We ran DFT-PBEsol on the band of the scissor of CH2 bonded to C and O (mixed with the antisymmetric deformation of CH3 bonded to C; one mode per cell) at the reacting site after the step O-H* + SiMe3(OEt) → O-SiMe2(OEt)* + CH4 on a-SiO2 surface at a coverage of 4.1 OH/nm² (A_cell = 1.5 nm²) (remark: not checked against measurements; one small patch, and a learned potential made the glass; the product may have lower forms) and found that its infrared intensity (per cell, field normal to the surface) is 1.3 km/mol.